Calculated properties

According to derived from the RPA on the volume (on r2SCAN's orbitals), Cu<sub>2</sub>RbI<sub>3</sub> [Cmcm] has a mass density ρ within the random phase approximation (RPA) of 4.949 g/cm^3.
At the derived from the RPA on the volume (on r2SCAN's orbitals) level, CuScSi [Pnma] shows a mass density ρ within the random phase approximation (RPA) of 4.84 g/cm^3. Experiment gives it a density of 4.81 g/cm³ (TiNiSi type, X-ray density, X-ray diffraction).
According to derived from the RPA on the volume (on r2SCAN's orbitals), B2 CdSc has a mass density ρ within the random phase approximation (RPA) of 6.08 g/cm^3.
According to derived from the RPA on the volume (on r2SCAN's orbitals), magnesium hydroxide fluoride (Mg(OH)F) [Pnma] has a mass density ρ within the random phase approximation (RPA) of 2.778 g/cm^3. Measurements on Mg(OH)F (phase not stated) find a density of 2.743 g/cm³ (X-ray density, X-ray cell volume).
At the derived from the RPA on the volume (on r2SCAN's orbitals) level, AgIn2Te3I [P1] shows a mass density ρ within the random phase approximation (RPA) of 5.68 g/cm^3.
At the derived from the RPA on the volume (on r2SCAN's orbitals) level, beta-BiCsS<sub>2</sub> [P2<sub>1</sub>/c] shows a mass density ρ within the random phase approximation (RPA) of 5.09 g/cm^3.
At the derived from the RPA on the volume (on r2SCAN's orbitals) level, defect chalcopyrite zinc indium telluride shows a mass density ρ within the random phase approximation (RPA) of 5.73 g/cm^3. As measured, it has a density of 5.83 g/cm³ (defect chalcopyrite).
According to derived from the RPA on the volume (on r2SCAN's orbitals), CuYI [P-3m1] has a mass density ρ within the random phase approximation (RPA) of 5.629 g/cm^3.
At the derived from the RPA on the volume (on r2SCAN's orbitals) level, ZrKS<sub>2</sub> [R-3m] shows a mass density ρ within the random phase approximation (RPA) of 3.65 g/cm^3.
At the derived from the RPA on the volume (on r2SCAN's orbitals) level, ScO(OH) [Pmn21] shows a mass density ρ within the random phase approximation (RPA) of 3.40 g/cm^3. As measured, ScO(OH) (orthorhombic, Cmcm) has a density of 3020 kg/m³.
At the derived from the RPA on the volume (on r2SCAN's orbitals) level, thortveitite-type zinc pyrovanadate shows a mass density ρ within the random phase approximation (RPA) of 4.23 g/cm^3.
At the derived from the RPA on the volume (on r2SCAN's orbitals) level, NbKS<sub>2</sub> [P6<sub>3</sub>/mmc] shows a mass density ρ within the random phase approximation (RPA) of 4.10 g/cm^3.